HSE06 on r²SCAN geometries gives an O atom (bonded to 2 In and 1 Zn; 3.05 Å from the defect) at interstitial H (charge +1; as a hydroxyl; nearest metals Zn at 2.3 Å, Zn at 2.4 Å, In at 2.6 Å, Zn at 2.7 Å and Ga at 2.9 Å) in amorphous InGaZnO4 of low density (4.75 g/cm³) (remark: such values missed their lab check; a learned potential made the glass) a ¹⁷O quadrupolar coupling constant C_Q of 5.47 MHz.